Relaxed structures from a DFT study of Hf on Si's site near the interface of SiO2 on Si(001) (model 3)

They can include metastable forms and reference structures, such as a clean host or a free molecule. Learned potentials proposed many of the starting structures, and made any amorphous part.

A periodic cell (H12HfO138Si265), relaxed in HSE06:
416
Lattice="10.8886 10.8886 0 -10.8886 10.8886 0 0.5359 0.1607 30.0152" pbc="T T T"
O 2.8 8.204 0.168
O -2.565 2.718 0.256
O 2.749 19.017 0.27
O -2.513 13.685 0.401
Si 1.637 7.122 0.621
Si 3.928 9.318 0.639
Si 4.384 15.013 0.638
Si -6.462 15.053 0.637
Si -7.041 9.256 0.735
Si 1.591 17.937 0.682
Si -1.443 3.785 0.827
Si -3.442 7.389 0.817
Si -1.757 9.129 0.794
Si -9.552 12.176 0.758
Si 1.28 12.184 0.752
Si 7.244 12.47 0.77
Si -3.405 18.289 0.801
Si -1.716 20.022 0.762
Si -3.576 12.551 0.917
Si -1.378 14.728 0.945
Si 2.815 5.43 1.856
Si 2.811 16.283 1.899
Si -2.557 5.521 1.991
Si -5.322 8.204 1.997
Si 0.084 8.227 2.002
Si 5.584 8.216 1.952
Si 2.824 10.919 1.992
Si -2.543 16.453 2.039
Si 0.068 19.103 2.034
Si -8.081 10.903 2.063
Si 8.298 10.865 2.102
Si -5.225 13.714 2.111
Si 5.672 13.673 2.056
Si 0.05 2.621 2.176
Si -2.578 10.863 2.173
Si 0.087 13.512 2.254
Si 1.491 4.093 3.325
Si -6.675 6.754 3.302
Si 4.223 6.774 3.271
Si 4.229 12.284 3.335
Si -3.91 4.17 3.409
Si -1.172 6.795 3.397
Si -9.452 9.56 3.415
Si -4.054 9.573 3.447
Si 1.457 9.576 3.375
Si 6.844 9.578 3.415
Si -6.661 12.289 3.362
Si 1.514 14.973 3.392
Si -3.903 15.09 3.445
Si 9.63 12.171 3.524
Si -1.18 17.71 3.455
Si -1.238 12.166 3.578
Si 0.169 5.436 4.747
Si -5.328 5.467 4.748
Si -8.038 8.149 4.679
Si -2.609 8.17 4.713
Si 2.857 8.16 4.653
Si -8.039 13.64 4.713
Si 2.878 13.621 4.738
Si -2.622 19.084 4.734
Si -2.599 2.746 4.769
Si 5.553 5.498 4.753
Si -5.356 10.945 4.796
Si 5.535 10.941 4.771
Si -2.596 13.643 4.79
Si 0.171 16.331 4.778
Si 0.124 21.75 4.847
Si 0.16 10.85 4.859
Si -1.206 4.081 6.104
Si -3.958 6.826 6.098
Si 1.525 6.816 6.075
Si 6.921 6.844 6.112
Si -6.714 9.527 6.082
Si -1.255 9.496 6.13
Si 4.18 9.528 6.07
Si -9.391 12.275 6.105
Si -3.97 12.291 6.132
Si 1.517 12.266 6.125
Si 6.917 12.288 6.12
Si -6.681 14.996 6.089
Si -1.204 14.974 6.125
Si 4.224 14.984 6.107
Si 1.525 17.704 6.104
Si -1.268 20.403 6.145
Si -2.587 5.444 7.438
Si 0.135 8.143 7.447
Si -5.327 8.192 7.449
Si -2.593 16.342 7.443
Si 0.136 2.725 7.478
Si 2.862 5.465 7.462
Si 5.553 8.203 7.459
Si -8.055 10.892 7.452
Si -2.599 10.903 7.465
Si 2.849 10.883 7.462
Si 8.278 10.913 7.477
Si -5.329 13.647 7.466
Si 0.143 13.61 7.484
Si 5.573 13.637 7.476
Si 2.87 16.346 7.473
Si 0.128 19.042 7.455
Si 1.505 4.087 8.812
Si -1.218 6.785 8.798
Si 4.217 6.827 8.831
Si 1.475 9.522 8.805
Si -3.976 9.554 8.815
Si 6.907 9.56 8.826
Si -6.691 12.268 8.786
Si -1.234 12.251 8.837
Si 4.208 12.262 8.797
Si 9.651 12.259 8.841
Si -3.946 14.99 8.815
Si 1.509 14.972 8.821
Si 6.952 14.986 8.82
Si -1.223 17.68 8.804
Si 4.225 17.715 8.832
Si 1.471 20.42 8.807
Si -2.599 8.153 10.119
Si 8.286 8.158 10.127
Si 0.138 5.428 10.163
Si 2.836 8.185 10.182
Si -5.344 10.938 10.155
Si 0.13 10.875 10.177
Si 5.547 10.936 10.173
Si -8.018 13.619 10.171
Si -2.603 13.624 10.191
Si 2.875 13.614 10.175
Si 8.291 13.626 10.203
Si -5.293 16.349 10.175
Si 0.136 16.319 10.161
Si 5.6 16.346 10.177
Si 2.839 19.078 10.176
Si 0.127 21.769 10.181
Si -1.212 4.092 11.546
Si -3.925 6.815 11.527
Si 1.501 6.772 11.52
Si -1.263 9.494 11.486
Si 9.626 9.498 11.493
Si -6.702 9.594 11.514
Si 4.185 9.587 11.522
Si -9.373 12.244 11.512
Si 1.518 12.238 11.511
Si -4.013 12.291 11.541
Si -6.641 14.978 11.53
Si -1.217 14.978 11.538
Si 4.248 14.977 11.531
Si -3.927 17.703 11.529
Si 1.501 17.665 11.514
Si 6.881 12.291 11.553
Si 0.07 8.089 12.827
Si -5.316 8.223 12.799
Si 5.574 8.217 12.806
Si -2.675 10.842 12.796
Si 8.22 10.844 12.809
Si 0.164 13.593 12.844
Si 0.075 18.981 12.828
Si 0.169 2.707 12.852
Si 2.911 5.447 12.886
Si -2.57 5.453 12.914
Si -8.039 10.927 12.939
Si 2.846 10.921 12.942
Si -2.569 16.34 12.911
Si 2.904 16.336 12.881
Si -5.327 13.666 12.982
Si 5.561 13.665 12.984
Si 1.435 9.432 14.121
Si -1.288 12.196 14.051
Si 9.604 12.205 14.064
Si 1.436 20.332 14.121
Si 1.564 4.048 14.211
Si 4.281 6.886 14.196
Si -4.007 9.524 14.231
Si 6.885 9.518 14.235
Si 1.554 14.936 14.207
Si 4.271 17.782 14.182
Si -1.23 6.791 14.316
Si -3.919 15.047 14.333
Si 6.966 15.048 14.331
Si -1.223 17.674 14.312
Si -6.69 12.299 14.368
Si 4.197 12.294 14.363
Si -0.006 10.748 15.371
Si 10.889 10.756 15.382
Si 2.819 8.171 15.513
Si -2.503 13.558 15.508
Si 8.377 13.563 15.519
Si 2.82 19.067 15.511
Si 0.217 5.386 15.561
Si -5.137 5.763 15.623
Si 5.768 5.759 15.644
Si -2.642 8.19 15.621
Si 8.259 8.184 15.617
Si 5.58 10.893 15.65
Si 0.215 16.271 15.572
Si 3.044 2.975 15.744
Si -5.305 10.9 15.653
Si 3.033 13.854 15.73
O 1.063 0.871 16.12
O 1.065 11.769 16.076
Si -0.774 3.648 16.753
Si -0.773 14.524 16.762
Si 4.202 15.516 16.827
Si 4.217 4.631 16.856
Si 1.787 6.554 16.865
Si -6.875 9.636 16.875
Si 4.016 9.623 16.875
Si 9.396 9.749 16.874
Si -1.497 9.751 16.881
Si -3.622 12.038 16.892
Si 7.259 12.027 16.894
Si 1.787 17.452 16.866
Si 0.826 2.021 17.234
O 2.34 2.614 17.234
Si -3.998 7.126 17.223
Si 6.931 7.121 17.238
Si 0.83 12.887 17.223
O 2.34 13.489 17.225
O 3.009 5.606 17.405
O -2.545 10.907 17.404
O 8.346 10.903 17.4
O 3.004 16.493 17.395
H -7.786 10.571 17.589
H 3.114 10.554 17.605
H -1.163 4.041 18.119
O -5.879 14.897 18.133
H -1.183 14.909 18.124
O 4.996 14.874 18.09
O 1.049 7.192 18.165
O -0.912 8.978 18.203
O -4.147 12.888 18.18
O 6.717 12.853 18.191
O 1.071 18.101 18.175
O -0.903 19.873 18.197
Si -5.52 8.531 18.377
Si 5.412 8.536 18.355
O 0.339 12.087 18.538
O 0.316 1.28 18.574
O -3.35 4.412 18.821
Si 6.282 14.268 18.837
O -1.356 6.423 18.91
Si -0.293 7.657 18.918
Si -4.582 14.286 18.862
O -3.337 15.333 18.881
O -1.322 17.318 18.921
Si -0.274 18.564 18.923
Si -2.927 5.978 19.052
Si -2.891 16.89 19.115
O -4.894 9.79 19.248
O 6.017 9.819 19.205
O -6.156 7.514 19.505
O 4.836 7.508 19.505
Si 0.029 12.079 20.118
Si 0.028 1.26 20.155
O 5.797 14.004 20.339
O 0.141 8.092 20.411
O -1.566 11.989 20.438
O -5.037 13.98 20.365
O 0.141 19.02 20.417
O 9.325 12.093 20.503
O -3.234 6.241 20.632
Si -5.226 10.361 20.733
Si 5.651 10.411 20.673
O 0.699 10.732 20.736
O -10.209 10.776 20.732
O 4.638 11.665 20.673
O 0.625 13.452 20.691
O -3.126 17.16 20.712
O 0.667 2.603 20.752
O -6.2 11.645 20.769
O -7.62 13.811 20.993
O 3.212 13.825 20.976
Si -6.351 7.637 21.113
Si 4.623 7.668 21.105
Si -6.155 13.2 21.22
Si 4.675 13.204 21.175
O 7.019 10.93 21.336
O 3.119 7.193 21.433
Si 0.05 9.387 21.373
O -3.837 10.836 21.387
O 1.549 15.825 21.398
Si 0.014 20.327 21.359
O 1.649 4.929 21.528
O -5.972 9.16 21.536
O 4.921 9.216 21.493
O 3.014 18.123 21.466
Si 1.825 3.304 21.621
O -1.526 9.661 21.64
O 9.319 9.711 21.583
Si -2.274 11.092 21.597
Si 8.579 11.149 21.6
Si 1.749 14.207 21.56
O -5.398 6.631 21.933
O 5.606 6.744 21.977
Si -3.921 6.004 22.078
Si -3.822 16.99 22.169
Si 2.284 16.947 22.302
Si 2.478 6.04 22.359
O 6.903 15.344 22.545
O -3.918 15.441 22.646
O 5.154 13.338 22.717
O 0.798 9.092 22.763
O -5.668 13.393 22.751
O 0.73 20.06 22.77
O -2.057 11.849 23
O 8.749 11.822 23.049
O 1.636 2.734 23.114
O 3.645 5.227 23.127
O 1.516 13.684 23.065
O 3.412 16.121 23.113
O -3.142 6.785 23.249
O -3.071 17.817 23.343
O 1.285 17.59 23.389
O 1.632 6.733 23.534
Si 6.14 14.32 23.546
Si -4.671 14.354 23.591
H 1.952 14.107 23.808
H 2.061 3.176 23.854
Si 0.709 7.985 23.932
O -0.762 7.383 24.032
Si 0.661 18.968 23.95
Si -2.754 12.055 24.433
O -3.644 13.398 24.382
O 7.163 13.414 24.397
O -0.849 18.685 24.376
Si -2.223 7.023 24.543
Si 8.083 12.091 24.485
O 5.283 15.184 24.613
Si 3.88 15.969 24.638
Si 4.001 5.099 24.692
O -5.51 15.154 24.721
Si -2.292 18.107 24.729
O -3.65 10.731 24.765
O 7.198 10.797 24.921
O 1.447 19.525 25.228
O 2.76 4.241 25.305
O 1.141 8.638 25.329
O 2.706 15.075 25.319
O 4.028 17.416 25.318
O 4.167 6.548 25.37
O -2.761 8.285 25.381
O -2.165 5.704 25.49
O -1.585 12.297 25.524
O 9.296 12.366 25.512
O -2.148 16.71 25.548
O -5.322 8.692 25.556
O 7.882 8.342 25.663
O 5.384 8.907 25.712
Si -3.859 9.41 25.699
H 2.694 10.591 25.775
H -8.071 10.684 25.809
Si 6.856 9.57 25.922
O 0.716 2.766 26.117
O 0.705 13.591 26.183
Si -6.293 7.643 26.339
Si 4.525 7.722 26.424
Si 2.034 9.445 26.41
Si -8.693 9.482 26.379
Si -0.741 2.249 26.636
Si 1.958 3.678 26.591
Si 1.987 14.463 26.628
Si -0.781 13.119 26.652
Si -1.961 5.166 27.004
O 3.164 8.405 26.971
O -7.522 8.498 26.958
O -1.606 14.481 26.998
Si -1.973 16.067 27.021
O -1.548 3.596 27.055
O -3.719 9.93 27.21
O 2.979 2.78 27.449
O 6.903 10.201 27.422
O 3.063 13.516 27.37
O 5.232 15.04 27.417
O -5.828 15.339 27.416
O 1.508 4.936 27.48
O -5.5 6.832 27.502
O -5.548 12.652 27.468
O 1.143 20.834 27.523
O 5.404 7.037 27.614
O 1.069 9.988 27.592
O 1.578 15.692 27.582
O -0.818 6.067 27.747
O -0.493 1.169 27.822
O -3.343 5.341 27.805
O 5.328 12.338 27.76
O -3.373 16.266 27.797
O -0.775 16.875 27.782
O -0.591 12.08 27.887
Si 4.523 13.711 28.029
Si -6.398 13.917 27.953
Si 5.972 16.329 28.088
Si -4.93 16.492 28.131
Hf -4.715 11.132 28.351
Si 11.095 10.778 28.548
Si 6.131 11.131 28.5
Si 0.507 5.59 28.557
Si 0.1 10.792 28.605
Si 0.549 16.408 28.597
O -0.992 9.767 29.234
O 10.006 9.767 29.211
O 1.326 6.758 29.318
O 5.094 10.198 29.323
O 1.342 17.607 29.332
H -3.194 7.304 29.4
O -5.968 10.11 29.386
H -3.129 18.167 29.387
O 7.195 11.837 29.483
O 0.026 4.466 29.608
O -3.556 11.976 29.589
O 4.389 14.013 29.614
O -6.38 14.058 29.571
O 5.762 5.451 29.74
O 0.072 15.331 29.688
O 5.716 16.258 29.693
O -9.826 11.294 29.808
H 2.362 13.289 29.795
H 2.527 2.42 29.901
O 0.917 11.28 29.906
